Simulation summary

sapphire (Al₂O₃), C_O-La_Al, lowest-energy structure taken separately for each charge / HSE06 (remark: the supercell may bias an open shell's anisotropy; not checked against measurements) / dΔE_f/dε for (001) in-plane biaxial strain (positive in tension), q = -1, εF = 0 at the VBM: -863 meV/% / minimum ∂E_form/∂ε over orientations, uniaxial tension along [100] with lateral relaxation, charge state -1, Fermi level at Ev: -327 meV/% / maximum strain derivative of the defect formation energy over orientations, uniaxial tension along [100], charge state -1, Fermi level at the VBM: -282 meV/%